We ran DFT (r2SCAN) on Au2 Pd3 Y2 [C2/m, #12] and found that its elastic constant (C44) is 66.7 GPa, its elastic constant (C55) is 35.2 GPa, its elastic constant (C66) is 56.8 GPa, its elastic constant (C15) is -16.8 GPa, its elastic constant (C25) is -2.8 GPa and its elastic constant (C35) is -5.8 GPa.
We ran DFT (r2SCAN) on Au4 La1 Zn2 [I4/mmm, #139] and found that its elastic constant (C11) is 154 GPa, its elastic constant (C12) is 108 GPa, its elastic constant (C13) is 72.6 GPa, its elastic constant (C33) is 194 GPa, its elastic constant (C44) is 20.1 GPa and its elastic constant (C66) is 20.4 GPa.
When CsNiPO4·6H2O [F-43m, #216] is calculated with r2SCAN+U (remark: elastically unstable), the elastic constant (C11) is 55.3 GPa, the elastic constant (C12) is 49.1 GPa and the elastic constant (C44) is -14.2 GPa.
When InVF3 [C2/m] is calculated with r2SCAN+U+rVV10, the elastic constant (C44) is 12.3 GPa, the elastic constant (C55) is 4.5 GPa, the elastic constant (C66) is 8.0 GPa, the elastic constant (C15) is 0.2 GPa, the elastic constant (C25) is 5.6 GPa and the elastic constant (C35) is 4.5 GPa.
When Mg2 Na3 O6 Ru1 [C2/m, #12] is calculated with DFT (r2SCAN), the elastic constant (C11) is 247 GPa, the elastic constant (C12) is 65.4 GPa, the elastic constant (C13) is 45.6 GPa, the elastic constant (C22) is 251 GPa, the elastic constant (C23) is 46.2 GPa and the elastic constant (C33) is 202 GPa.
When ordered Hf0.5Ti2.5N2 [C2/m, #12] is calculated with DFT (r2SCAN), the elastic constant (C46) is -13.6 GPa.
We ran DFT (r2SCAN) on Ag2 F5 Mg1 [Pbcn, #60] and found that its elastic constant (C11) is 61.5 GPa, its elastic constant (C12) is 30.5 GPa, its elastic constant (C13) is 43.4 GPa, its elastic constant (C22) is 34.6 GPa, its elastic constant (C23) is 39.4 GPa and its elastic constant (C33) is 62.6 GPa.
We ran DFT (r2SCAN) on Al2 Mn1 Rh3 [P-3m1, #164] and found that its elastic constant (C11) is 354 GPa, its elastic constant (C12) is 132 GPa, its elastic constant (C13) is 121 GPa, its elastic constant (C33) is 361 GPa, its elastic constant (C44) is 107 GPa and its elastic constant (C14) is -11.9 GPa.
When Al3 Pd5 [Pbam, #55] is calculated with DFT (r2SCAN), the elastic constant (C44) is 61.2 GPa, the elastic constant (C55) is 62.5 GPa and the elastic constant (C66) is 31.3 GPa.
We ran DFT (r2SCAN) on LiRh3 [Imm2] and found that its elastic constant (C44) is 76.9 GPa, its elastic constant (C55) is 97.4 GPa and its elastic constant (C66) is 62.4 GPa.
When CaIr4In2Ge4 [I-42m] is calculated with DFT (r2SCAN), the elastic constant (C11) is 267 GPa, the elastic constant (C12) is 58.8 GPa, the elastic constant (C13) is 113 GPa, the elastic constant (C33) is 239 GPa, the elastic constant (C44) is 99.8 GPa and the elastic constant (C66) is 63.0 GPa.
When CaV(PO4)2 [C2/m] is calculated with r2SCAN+U, the elastic constant (C44) is 75.8 GPa, the elastic constant (C55) is 54.8 GPa, the elastic constant (C66) is 61.2 GPa, the elastic constant (C15) is -26.1 GPa, the elastic constant (C25) is -23.1 GPa and the elastic constant (C35) is -8.1 GPa.